Computed values

1. Cu2HfSTe2 in C2/m: DFT (PBEsol) Debye temperature ΘD from the average sound velocity 216.5 K
2. Cd3MgS2Se2 in R3m: DFT (PBEsol) Debye temperature ΘD from the average sound velocity 212.0 K